Measurements on CoAs3 (Im-3) find a band gap of 0.25 eV (thermal gap, approximate). According to DFT-HSE06, skutterudite cobalt triarsenide (Im-3) has a theoretical Eg of 0.62 eV.
At the DFT-HSE06 level, monoclinic Na₃MgAlSnO₆ (C2) shows a theoretical Eg of 5.27 eV.
At the DFT-HSE06 level, In3GaAl4As8 (P-4) shows a theoretical Eg of 1.68 eV.
At the DFT-HSE06 level, leiteite (zinc metaarsenite) shows a theoretical Eg of 4.84 eV.
At the DFT-HSE06 level, monoclinic Zr₂O₂SeS (P2₁) shows a theoretical Eg of 3.17 eV.
According to DFT-HSE06, orthorhombic InGaSbAs (Pca2₁) has a theoretical Eg of 0.52 eV.
At the r2SCAN+U level, monoclinic AlWO₄ (P2₁/c) shows a theoretical Eg of 1.70 eV.
When CuAlS2 (chalcopyrite, I-42d) is measured, the band gap is 3.5 eV (direct). At the DFT-HSE06 level, tetragonal copper aluminum disulfide (P-4m2) shows a theoretical Eg of 2.82 eV.